formula & symmetry & system & functional & remark & result & lab value \\
\hline
B2 ScRu & Pm-3m & at 2 GPa & TPSS & - & density of states N(E) averaged over approximately E$_{F}$ ± 0.2 eV 0.860 states/eV per atom; avg. Fermi velocity v$_{F}$ 5.418 10⁵ m/s & - \\
Sr$_{2}$MnS$_{4}$ & I4/mmm, no. 139 & +3.6% biaxial strain in the (001) plane, other dimensions held & PBEsol & - & density of states N(E) averaged over approximately E$_{F}$ ± 0.2 eV 0.527 states/eV per atom; spin polarization ratio near the Fermi energy 22.71 %; largest on-site spin moment 3.149 μB; average of the two in-plane principal stresses (tension taken as positive) 3.853 GPa & - \\
YCo2Ge2 & I4/mmm & - & LDA & - & density of states N(E) averaged over approximately E$_{F}$ ± 0.2 eV 0.624 states/eV per atom & - \\
FeNiZnPb & P4mm, no. 99 & on the lattice of FeNiHgPb & LDA & - & density of states N(E) averaged over approximately E$_{F}$ ± 0.2 eV 0.971 states/eV per atom; avg. Fermi velocity v$_{F}$ 2.255 10⁵ m/s; spin polarization ratio near the Fermi energy -60.92 %; largest on-site spin moment 2.898 μB & - \\
Ag$_{3}$CuSn$_{4}$ & P$\bar{3}$m1, no. 164 & - & r2SCAN & - & density of states N(E) averaged over approximately E$_{F}$ ± 0.2 eV 0.367 states/eV per atom & - \\
Mg$_{2}$MnB$_{6}$ & C2/m, no. 12 & - & PBE & - & density of states N(E) averaged over approximately E$_{F}$ ± 0.2 eV 0.300 states/eV per atom; spin polarization ratio near the Fermi energy 0.08 %; largest on-site spin moment 2.722 μB & - \\
PtNiSi$_{2}$ & Pmn2$_{1}$, no. 31 & +1.5% uniaxial strain along [010] & PW91 & - & density of states N(E) averaged over approximately E$_{F}$ ± 0.2 eV 0.275 states/eV per atom & - \\
BiVS$_{4}$ & P2/m, no. 10 & +3% biaxial strain in the (100) plane, other dimensions held & LDA & - & density of states N(E) averaged over approximately E$_{F}$ ± 0.2 eV 0.406 states/eV per atom & - \\
ScV$_{3}$As$_{5}$ & P$\bar{6}$2m, no. 189 & - & r2SCAN & - & density of states N(E) averaged over approximately E$_{F}$ ± 0.2 eV 0.643 states/eV per atom; spin polarization ratio near the Fermi energy 29.83 %; largest on-site spin moment 1.542 μB & - \\
FeCoPt$_{2}$ & Cmmm, no. 65 & - & PW91 & - & density of states N(E) averaged over approximately E$_{F}$ ± 0.2 eV 0.932 states/eV per atom; avg. Fermi velocity v$_{F}$ 3.280 10⁵ m/s; spin polarization ratio near the Fermi energy -57.92 %; largest on-site spin moment 3.028 μB & - \\
MgBi2 & Cmcm & - & r²SCAN+rVV10 & - & density of states N(E) averaged over approximately E$_{F}$ ± 0.2 eV 0.484 states/eV per atom & - \\
SrTi$_{2}$ZrO$_{6}$ & P4/mmm, no. 123 & - & PBE & - & density of states N(E) averaged over approximately E$_{F}$ ± 0.2 eV 0.478 states/eV per atom & - \\
AuAg$_{2}$Sb & P$\bar{6}$m2, no. 187 & - & PBE & - & density of states N(E) averaged over approximately E$_{F}$ ± 0.2 eV 0.347 states/eV per atom & - \\
Si$_{5}$C$_{3}$ & R3m, no. 160 & at 2 GPa & GFN1-xTB (tight binding) & doubtful: it relaxed to a cell whose proportions differ from the given one's by over 8% & density of states N(E) averaged over approximately E$_{F}$ ± 0.2 eV 0.307 states/eV per atom & - \\
Pb$_{3}$GeSn$_{2}$ & Cm, no. 8 & - & LDA & - & density of states N(E) averaged over approximately E$_{F}$ ± 0.2 eV 0.134 states/eV per atom & - \\
Sr2FeBiO6 & P4/mmm & - & LAK & - & density of states N(E) averaged over approximately E$_{F}$ ± 0.2 eV 0.082 states/eV per atom; spin polarization ratio near the Fermi energy 45.18 %; largest on-site spin moment 3.995 μB & - \\
GeSi6C & Pm & - & LDA & doubtful & density of states N(E) averaged over approximately E$_{F}$ ± 0.2 eV 0.099 states/eV per atom & - \\
WRu2 & Fd-3m & on the lattice of NbRu2 & rev-vdW-DF2 & - & density of states N(E) averaged over approximately E$_{F}$ ± 0.2 eV 1.384 states/eV per atom & - \\
HfZrNbS$_{6}$ & P3m1, no. 156 & +2.4% shear strain between [1-100] and [11-20] & LDA & - & density of states N(E) averaged over approximately E$_{F}$ ± 0.2 eV 0.293 states/eV per atom & - \\
δ-TiN & - & - & LDA & - & density of states N(E) averaged over approximately E$_{F}$ ± 0.2 eV 0.393 states/eV per atom; avg. Fermi velocity v$_{F}$ 7.457 10⁵ m/s; G$_{VRH}$ 212.3 GPa; Young's modulus E in the Hill approximation 522.2 GPa; elastic constant C$_{11}$ 694.6 GPa; elastic constant C$_{12}$ 135.8 GPa & shear modulus 192 GPa (cubic), Young's modulus 450 GPa (298 K), C11 625 GPa (cubic), C12 165 GPa (cubic) \\
ordered Ta$_{0.5}$Nb$_{0.5}$HfGe$_{2}$ & Pmmm, no. 47 & +2.4% biaxial strain in the (001) plane, other dimensions held & PBE+D3(BJ) & - & density of states N(E) averaged over approximately E$_{F}$ ± 0.2 eV 0.509 states/eV per atom; strain energy per atom 17.41 meV atom⁻¹; average of the two in-plane principal stresses (tension taken as positive) 6.455 GPa & - \\
NiSn & Pm$\bar{3}$m, no. 221 & - & PBE & - & density of states N(E) averaged over approximately E$_{F}$ ± 0.2 eV 0.551 states/eV per atom; avg. Fermi velocity v$_{F}$ 6.058 10⁵ m/s & - \\
RuCuAl$_{4}$ & I422, no. 97 & - & PBE & - & density of states N(E) averaged over approximately E$_{F}$ ± 0.2 eV 0.512 states/eV per atom & - \\
Cu3CTe & Pmmm & - & PBE & - & density of states N(E) averaged over approximately E$_{F}$ ± 0.2 eV 0.694 states/eV per atom & - \\